Simulation summary

Al(acac)Cl2* → AlCl2* + acac* on the Al-terminated Ni2Al3(10-11) surface, acac: acetylacetonate by r2SCAN+rVV10//rev-vdW-DF2 (remark: the same calculation in rev-vdW-DF2 missed its lab check; DFT didn't follow the whole path) => activation energy from the adsorbed reactant 1.53 eV, transition-state energy referenced to the vapour-phase reactant -1.53 eV
bare Au(111) substrate, ordered monolayer of the phosphonic acid C10H6F17O3P (R-PO(OH)2 → RPO3* + H2, R = 1H,1H,2H,2H-perfluorodecyl), grafting density 2.75 molecules/nm², 1 per simulation cell by BEEF-vdW on rev-vdW-DF2 geometries (remark: not checked against measurements; without the herringbone reconstruction) => monolayer formation energy per molecule from the uncoated substrate and the vapor (negative values favorable) 0.77 eV, substrate workfunction (WF) before SAM deposition 5.37 eV
amorphous mixed oxide of indium, gallium and zinc in the atomic proportions 2:1:1, O atom (of a hydroxyl; neighbours Zn at 2.00 Å (which has 4 O), In at 2.26 Å (5 O), In at 2.40 Å (5 O); H at 0.983 Å; 0.98 Å from the defect) at interstitial H (charge +1; as a hydroxyl; nearest metals Zn at 2.6 Å, In at 2.7 Å, In at 3.0 Å, In at 3.0 Å and In at 3.0 Å) by r2SCAN ΔSCF (remark: a learned potential made the glass; includes a lasting rearrangement of the glass; without the cell's charged background, about 0.2 eV higher per unit of positive charge) => core-electron binding energy shift ΔCEBE of O 1s from the O mean in the defect-free film 1.29 eV
adsorbed Al(C2H5)3 on the aluminum-terminated (110) surface of Al3Ta already bearing 2.9 N(CH3)2 per square nanometer, surface cell area 1.4 nm² by r2SCAN+rVV10//rev-vdW-DF2 (remark: the same calculation in rev-vdW-DF2 missed its lab check on clean surfaces; it may split as it lands) => adsorption energy ΔE_ads (exothermic negative) -0.66 eV
Rh_Pt–V_Se complex in free-standing monolayer 1T-PtSe2 by rev-vdW-DF2 => ground-state charge for electron chemical potential at midgap 0.00 e
amorphous mixed oxide of indium, gallium and zinc in the atomic proportions 1:2:1, H atom (of a hydroxyl; nearest O at 0.967 and 2.52 Å; its O has Zn at 1.93 Å (which has 6 O), Zn at 2.02 Å (5 O)) at interstitial H (charge -1; as a hydroxyl; nearest metals Zn at 2.3 Å, Zn at 2.4 Å, Zn at 2.6 Å, Ga at 2.8 Å and Ga at 3.5 Å) by LAK on r2SCAN geometries (remark: such values missed their lab check, which had only other elements; a learned potential made the glass; metals trap two of the electrons, and in HSE06 such forms are almost never as stable as charge +1; includes a lasting rearrangement of the glass) => C_Q(²H) 0.301 MHz, asymmetry parameter η of the electric field gradient tensor 0.06
Si on C's site near the interface of nitrided SiO2 on the polar faces of 4H-SiC, 3.1 Å into the 4H-SiC from interface 2, the C face, (000-1), of 4H-SiC against nitrided SiO2, at a site bonded to 4 Si by HSE06 (remark: one site in one model) => total spin magnetisation in charge state 0 0.00 Bohr magnetons, shortest interatomic distance from the Si atom to a bonded neighbor, Si, charge state 0 2.170 Å, q_IAO(Si), charge state 0 -0.28 e
bare Ir(111), surface Ir atom (bonded to 9 Ir, and to O of the adsorbate; level with the adsorbate-free surface's top heavy atom) beside intact adsorbed WOCl4, coverage 0.98 per nm² by r2SCAN ΔSCF on r2SCAN+rVV10 geometries (remark: its lab check passed, but had no case like this; partly dissociated, with a bond stretched by over 18%; at best metastable, as a reacted form is lower) => Ir 4f7/2 core-level binding energy relative to E_F (calibrated against one experimental peak) 60.73 eV, Ir 4f7/2 BE shift from the substrate signal -0.08 eV, initial-state contribution to the Ir 4f7/2 core-level shift relative to the substrate peak -0.12 eV, final-state (screening) contribution to the Ir 4f7/2 binding energy shift from the substrate line 0.04 eV
amorphous Ga-Zn oxide (Ga:Zn = 1:5), O atom (bonded to 4 Zn; 2.93 Å from the defect) at an O vacancy holding one H (charge +1; as H on metal; the missing O was bonded to 4 Zn; nearest metals Zn at 1.6 Å, Zn at 2.0 Å, Zn at 2.1 Å, Zn at 2.9 Å and Zn at 3.5 Å) by r2SCAN (remark: not checked against measurements; a learned potential made the glass; without the cell's charged background, about 0.2 eV higher per unit of positive charge; with the core hole its sign may differ) => ΔE_B(O 1s, initial state) with respect to the pristine-film O average -0.02 eV, O 1s binding energy shift in the initial-state approximation, relative to the same atom without the defect 0.15 eV
a-InGaO (In:Ga = 2:1), O atom (neighbours Ga at 1.81 Å (which has 4 O), Ga at 1.90 Å (4 O), In at 2.13 Å (6 O); 3.4 Å from the defect) at an O vacancy (charge 0; the missing O was bonded to 1 In and 2 Ga; nearest metals In at 1.5 Å, Ga at 1.9 Å, In at 3.2 Å, Ga at 3.2 Å and Ga at 3.4 Å), 1 eV broadening, energies calibrated against the measured ZnO peak by r2SCAN with half a core hole (remark: not checked against measurements; a learned potential made the glass; includes a lasting rearrangement of the glass) => X-ray absorption cross-section σ at O K-edge peak 1 of 3 1.00 Mb, absolute height of the 2nd of 3 peaks in the oxygen K-edge absorption spectrum 1.17 Mb, oxygen K-edge X-ray absorption cross section at peak 3 of 3 0.48 Mb
hydroxylated monoclinic ZrO2(-111), with 4.5 bridging OH per nm², Cl atom (bonded to Mo, and to Zr of the surface; one of 2 alike) of intact adsorbed MoOCl4, coverage 0.75 per nm² by r2SCAN ΔSCF on r2SCAN+rVV10 geometries (remark: its lab check passed, but had no case like this; a bond of the surface opens) => Cl 2p3/2 binding energy (referenced to the vacuum level of the adsorbate-free surface, calibrated to one measured line) 203.07 eV
a-InZnO (In:Zn = 1:1), Zn atom (bonded to 4 O; 2.85 Å from the defect) at interstitial H (charge +1; as a hydroxyl; nearest metals In at 2.6 Å, In at 2.6 Å, In at 2.8 Å, Zn at 2.9 Å and Zn at 3.1 Å) by LAK on r2SCAN geometries (remark: such values missed their lab check; a learned potential made the glass) => ⁶⁷Zn C_Q -15.0 MHz
wurtzite GaN co-doped with Ca (12.5% of cation sites) and Ge (12.5% of cation sites), unstressed single-domain crystal, disorder represented by a single Ga36Ca6Ge6N48 quasirandom cell by PBEsol (remark: the same calculation in r2SCAN+rVV10 missed its lab check) => piezoelectric charge constant d33 4.2 pm/V, piezoelectric charge constant d31 -2.0 pm/V, piezoelectric charge constant d15 -4.2 pm/V, clamped-film piezoelectric coefficient d33,f along c 2.91 pm/V
a-InZnO (In:Zn = 1:5), O atom (bonded to 4 Zn; 2.92 Å from the defect) at interstitial H (charge -1; as a hydroxyl; nearest metals Zn at 2.4 Å, Zn at 2.4 Å, Zn at 2.7 Å, Zn at 2.7 Å and Zn at 3.0 Å) by r2SCAN (remark: such values missed their lab check; a learned potential made the glass; it may ionize in a larger cell; metals trap two of the electrons, and in HSE06 such forms are almost never as stable as charge +1; includes a lasting rearrangement of the glass) => C_Q (e²qQ/h) of ¹⁷O -2.35 MHz, asymmetry parameter η of the electric field gradient tensor 0.33
hexagonal rhenium (Re) (space group P63/mmc, no. 194), substitutional indium atom by r2SCAN (remark: not checked against measurements) => heat of solution of In from bulk indium 1.54 eV
one oxygen atom on suspended defect-free monolayer 1H-WSe2 by r2SCAN+rVV10 (remark: a lower site may be missing; a trap on the path costs more to leave; the highest hop lies on one face, not in the crossing) => ΔZPE (transition state minus adsorbed state) for passage through the sheet -0.02 eV
regular Si-O bond near the a-Al2O3/a-SiO2 interface, 0.4 Å into the amorphous Al2O3 from interface 1, total charge 0, reaction: Si-O + HF → Si-F + H-O by HSE06 (remark: one path at one site in one model; an end point may not be fully relaxed; the path dips below its start; not checked against measurements) => energy of the reaction-path starting point relative to the neutral site and HF at infinite separation -0.20 eV
reaction Co(Me-amd)2* → Co(CH3NC(CH2)NCH3)(Me-amd)* + H* on Si-terminated CoSi2(111) precovered with 6.1 I per nm², 1.49 nm² cell, Me-amd: N,N'-dimethylacetamidinate by harmonic transition-state theory on optB88-vdW//rev-vdW-DF2 (remark: the same calculation in rev-vdW-DF2 missed its lab check on clean surfaces' barriers; an adsorbed state may be short-lived; the surface itself rearranges; the search may have missed a lower arrangement of the layer; may be too fast, as any rise to the separated fragments isn't counted) => log10(k_f/s⁻¹) at 200 °C -9.5, log10(k_f/s⁻¹) at 300 °C -5.9, log10(k_f/s⁻¹) at 400 °C -3.4
wurtzite AlN co-doped with Zn (8.33% of cation sites) and Ti (8.33% of cation sites), film orientation (0001), biaxial strain -1%, one Al40Zn4Ti4N48 SQS, switching path: uniform, via layered hexagonal by r2SCAN+rVV10 (remark: not checked against measurements) => ΔE_sw (switching barrier) 430.4 meV per formula unit, relative energy of the reversed state (initial state = 0, dopants not redistributed) 4.1 meV per formula unit, spontaneous polarisation along c, taken as half the switched charge 135.6 μC/cm2
β-Si3N4(0001) slab with 6.0 NH2 and 6.0 NH surface sites per nm², reaction N-H* + Sn(tBu)(NMe2)3 → N-Sn(tBu)(NMe2)2* + HNMe2 (first ligand exchange), 1.50 nm² supercell by RPBE//r2SCAN+rVV10 (remark: not checked against measurements) => E(pre-reaction complex) − E(surface) − E(gas-phase reactant) 0.43 eV, ΔE_rxn (separated reactants → separated products) 0.49 eV, reaction energy ΔE_r before product desorption, referenced to the separated reactants 2.38 eV
Si2Cl6 adsorbed on Si-terminated C54-TiSi2(111) precovered with 3.3 (Cp) per nm², surface cell area 1.82 nm² by rev-vdW-DF2 => net QTAIM charge on the adsorbate -0.02 e, change in work function due to adsorption -0.05 eV, highest harmonic wavenumber of the adsorbate 593 cm⁻¹
adsorbate-free Ru(0001), Pt atom (bonded to 4 C, and to 3 Ru of the surface) of intact adsorbed Pt(MeCp)Me3, surface concentration Γ = 0.99 nm⁻² by r2SCAN on r2SCAN+rVV10 geometries (remark: partly dissociated, with a bond stretched by over 18%; at best metastable, as a reacted form is lower) => Bader effective charge of platinum in the ground state 0.20 e, Bader charge on Pt in the core-hole state, including the charge of the hole 0.20 e, core-hole-induced increase in the adsorbate's Bader electron count (overestimates CT) 0.82
hexafluoroacetylacetone (enol) adsorbed on bare wurtzite ZnO(10-10), adsorbed without dissociation, 0.75/nm² by HSE06-D3//r2SCAN+rVV10 (remark: not checked against measurements; at best metastable, as a reacted form is lower in r2SCAN+rVV10) => adsorbate binding energy E_b (more negative = stronger binding) -1.93 eV
amorphous mixed oxide of indium, gallium and zinc in the atomic proportions 1:4:1, Zn atom (bonded to 4 O; 2.21 Å from the defect) at an O vacancy holding one H (charge +1; as H on metal; the missing O was bonded to 1 In, 1 Ga and 1 Zn; nearest metals Ga at 1.9 Å, In at 2.1 Å, Zn at 2.2 Å, Ga at 3.5 Å and Zn at 3.6 Å) by r2SCAN (remark: such values missed their lab check; a learned potential made the glass) => ⁶⁷Zn C_Q 27.3 MHz, asymmetry parameter η of the electric field gradient tensor 0.44